Calculated properties

| formula | system | theory | remark | result |
|---|---|---|---|---|
| zircon-type HfSiO₄ | lanthanum dopant on a hafnium site (La_Hf), q = +1, S = 1, approximate C1 symmetry | PBEsol on HSE06 geometries | the defect's images may have set the spin's place | total net spin on hafnium atoms -0.03 electrons; total net spin on lanthanum atoms 0.01 electrons; total net spin on oxygen atoms 2.03 electrons; total net spin on silicon atoms -0.01 electrons |
| the reaction Ti(N(CH3)2)2Cl2* → Ti(N(CH3)2)2Cl* + Cl* on Si-terminated C54-TiSi2(111) precovered with 8.8 Cl per nm² | 1.36 nm² cell | optB88-vdW//rev-vdW-DF2 | the same calculation in rev-vdW-DF2 missed its lab check on clean surfaces' barriers; the barrier may be too high, as the path starts above the reactants' lowest state; the saddle has no imaginary mode on a rigid slab; the surface itself rearranges; counts from the reactant's rearranged layer; the top may be too high, as its layer is in a higher form than the reactant's; the search may have missed a lower arrangement of the layer; may include a further rebuilding of the surface; it binds differently on the clean surface | E_TS(covered) − E_TS(clean), both relative to the gas phase 2.01 eV |